Computed values

Nb4Ta3C7 [#166], P incorporated on the C sublattice (site 2 of 4), with 14.3% phosphorus by r²SCAN+SOC => density of states within about 0.4 eV of the Fermi level 0.353 states/eV per atom
tetragonal V2ZnO4, Sn incorporated on the vanadium sublattice, on 1 of 8 sublattice sites by r2SCAN => spin polarisation near the Fermi level 49.48 %, net spin moment of the cell 3 μB, largest spin moment on one atom 1.732 μB
La2Ir3RhSi4 [P-4m2], neutral Ir-on-Rh antisite, 40-atom cell by SCAN+rVV10 => density of states within about 0.4 eV of the Fermi level 0.353 states/eV per atom
Ga2AlBAs4 [Cm], (010) surface, 5.7 Å film by HSE06 => ionization potential 5.50 eV